LDA on r2SCAN+rVV10 geometries predicts that a free-standing (001) film of 6 cation layers cut from polar orthorhombic (Pca21) HfO2 (polar axis c, 1×2 cell, with 2 × (OH⁻ added on the positive face and H⁺ added on the negative face), doped with 2 Nd for Hf and 1 O vacancy per 52 Å² cell, dopants in the outermost cation layer at the polarization's positive face) (remark: the same calculation in r2SCAN+rVV10 missed its lab check; the doped film is only metastable with the dopants in the middle) has a segregation energy from the film's middle (negative if favorable) of -0.542 eV per Nd.